| Compound | Method | Remark | Result |
|---|---|---|---|
| melt-quenched amorphous Ge27.8Ba8.3O63.9 | r2SCAN+rVV10 | a learned potential made the glass | mass per unit volume 4.550 g/cm³; E-modulus 56.2 GPa; mean cation coordination number 5.15; mean nearest-neighbour bond distance 2.155 Å; energy of formation -2.06 eV atom⁻¹ |
| melt-quenched amorphous silicon-tellurium-selenium (44 at.% Si, 38 at.% Te and 18 at.% Se) | r2SCAN | a learned potential made the glass | total dielectric constant (electronic + ionic) 9.20 |